Calculations on Sr2Zn7Ga [P-4m2] with r2SCAN yield a mean atoms-in-molecules (AIM) charge on Sr of 1.37 e, a mean atoms-in-molecules (AIM) charge on Zn of -0.34 e and a mean atoms-in-molecules (AIM) charge on Ga of -0.33 e.
With HSE06, we obtain for Li2FeGeO4 [Pmn21] a largest sphere-integrated Fe moment magnitude of 3.33 Bohr magnetons.
With r²SCAN shifted to the HSE06 gap, we obtain for NpTi2O6 [C2/m] a photon energy hν at the 1 per micron onset of direct absorption of 3.49 eV, a calculated absorption onset relative to the band gap of 0.06 eV, a photon energy hν at the 10 per micron onset of direct absorption of 4.29 eV, a direct absorption coefficient at 589 nm of 0.00 per μm and a theoretical maximum power conversion efficiency of a 0.5 μm thick solar cell from direct absorption of 1.3 %.
With r²SCAN+rVV10, we obtain for Rb3GaCl6 [Cmc21] a V_zz at the Ga nucleus of 1.63 ×10²¹ V/m², a (V_xx − V_yy)/V_zz at the Ga site of 0.94, a Ga NQCC (absolute value) of 6.75 MHz and a highest zero-field quadrupole resonance frequency of the Ga nuclei of 3.84 MHz.
Calculations on MnPd9Sb2 [P4/mmm] with r2SCAN yield a number of electrons in occupied 3d states per Mn atom of 5.4, a centroid of the occupied Mn 3d PDOS (E_F = 0) of -3.03 eV, a number of electrons in occupied 4d states per Pd atom of 9.4, a centroid of the occupied Pd 4d PDOS (E_F = 0) of -2.84 eV, a number of electrons in occupied 5s states per Sb atom of 1.6 and a centroid of the occupied Sb 5s PDOS (E_F = 0) of -9.89 eV.
With r²SCAN+rVV10, we obtain for GeSb3Te6 [P21/m] a number of electrons in occupied 5s states per Te atom of 1.9, a centroid of the occupied Te 5s PDOS (E_F = 0) of -10.92 eV, a number of electrons in occupied 5p states per Te atom of 4.2 and a centroid of the occupied Te 5p PDOS (E_F = 0) of -2.43 eV.
Calculations on AgFeV2O7 [P-1] with r²SCAN+U shifted to the HSE06 gap yield a calculated absorption onset relative to the band gap of 0.09 eV, a photon energy hν at the 10 per micron onset of direct absorption of 3.66 eV, a direct absorption coefficient at 589 nm of 0.00 per μm and a theoretical maximum power conversion efficiency of a 0.5 μm thick solar cell from direct absorption of 7.4 %.
With r2SCAN, we obtain for hafnium pyroarsenate (HfAs2O7) [P21/c] a V_zz at the Hf nucleus of 3.46 ×10²¹ V/m², a (V_xx − V_yy)/V_zz at the Hf site of 0.61, a Hf NQCC (absolute value) of 282 MHz and a highest zero-field quadrupole resonance frequency of the Hf nuclei of 58.1 MHz.
Calculations on KAl9O14 [P21/c] with r²SCAN + spin-orbit coupling yield a VB spin splitting of 0.00 meV, a valence-band spin-splitting strength α_v of 0.00 eV Å, a SOC-induced conduction-band spin splitting of 0.00 meV and a SOC-induced spin-splitting parameter α (conduction band) of 0.00 eV Å.
Calculations on KMgCrBr6 [P-31c] with r²SCAN+U+rVV10 yield a basal-plane hole effective mass of 7.3 m0 and a m*_h,∥c of 19 m0.
With r2SCAN, we obtain for Hg3(PO4)Cl [P213] a hull distance of 6 meV atom⁻¹, a cohesive energy E_c of 3.21 eV atom⁻¹, a mass per unit volume of 8.36 g/cc and a ΔE_f with SOC of -1.272 eV atom⁻¹.
Calculations on CsPuVS4 [P21/m] with r²SCAN+rVV10 yield a mean atoms-in-molecules (AIM) charge on Cs of 0.83 e, a mean atoms-in-molecules (AIM) charge on Pu of 1.81 e, a mean atoms-in-molecules (AIM) charge on V of 1.52 e and a mean atoms-in-molecules (AIM) charge on S of -1.04 e.
With r²SCAN+rVV10, we obtain for Eu2SnBr6 [R-3m] a mean atoms-in-molecules (AIM) charge on Eu of 1.53 e, a mean atoms-in-molecules (AIM) charge on Sn of 1.19 e and a mean atoms-in-molecules (AIM) charge on Br of -0.71 e.
Calculations on BiAlO3 [C2/c] with r2SCAN yield a number of electrons in occupied 2p states per O atom of 5.1 and an oxygen 2p band centre (filled states only, valence band top at zero) of -2.73 eV.
With r2SCAN, we obtain for Ca2Ni4GaSn3 [P-4m2] a DOS at the Fermi level (SOC included) of 0.57 per eV per atom.
With r2SCAN, we obtain for FeCoIrAl [F-43m] a net magnetic moment μ of 1.25 μB/atom.